ZrTaAlC [P63mc] / AM05 / formation energy: -0.66 eV per atom
Cd6STe5 [C222, #21], neutral tellurium-site vacancy (site 1 of 3), relative to the pure elements, supercell of 24 atoms / mBEEF (remark: doubtful: it includes the strain energy of another functional's geometry) / formation energy: 2.52 eV
Rh8Cr(100) surface [I4/mmm, #139], film 8.0 angstroms in thickness / PET-OMat-S (machine-learned potential) / surface energy: 2.41 J/m²
GaRhMg2 [P6_3/mmc, #194], neutral gallium-on-rhodium antisite defect, relative to the pure elements, supercell of 32 atoms / MS-B86bl (remark: doubtful: it includes the strain energy of another functional's geometry) / formation energy: 0.67 eV